Calculated properties

Calculations on AgBC₄N₄ (silver tetracyanoborate) [P4̄3m] with r2SCAN meta-GGA yield an ε_elec from r2SCAN of 2.44.

With r2SCAN meta-GGA, we obtain for ZrGeTe₄ [Cmc2₁] an ε_elec from r2SCAN of 13.50.

With r2SCAN meta-GGA, we obtain for Hg2SiSe4 [I-42m] an ε_elec from r2SCAN of 7.93.

With r2SCAN meta-GGA, we obtain for YAlGeO₅ [Pbam] an ε_elec from r2SCAN of 3.65.

With r2SCAN meta-GGA, we obtain for monoclinic Y2O3 [C2/m] an ε_elec from r2SCAN of 4.03. Experimentally, Y2O3 (Ia-3) has an electronic permittivity of 3.64.

With r2SCAN meta-GGA, we obtain for Rb₂CdSiSe₄ [I4̄2m] an ε_elec from r2SCAN of 4.67.

With r2SCAN meta-GGA, we obtain for KCu2VSe4 [Ama2] an ε_elec from r2SCAN of 6.82.

Calculations on HgAl₂Te₄ (mercury aluminum telluride) [I4̄] with r2SCAN meta-GGA yield an ε_elec from r2SCAN of 8.16.

With r2SCAN meta-GGA, we obtain for MgZn₇Te₈ (magnesium zinc telluride) [F4̄3m] an ε_elec from r2SCAN of 7.44.

With r2SCAN meta-GGA, we obtain for perovskite CaZrS3 [Pnma] an ε_elec from r2SCAN of 8.23.

With r2SCAN meta-GGA, we obtain for cation-ordered rock-salt trilithium niobate an ε_elec from r2SCAN of 3.70.

Calculations on La₃AlO₆ (lanthanum aluminum oxide) [Cmc2₁] with r2SCAN meta-GGA yield an ε_elec from r2SCAN of 3.89.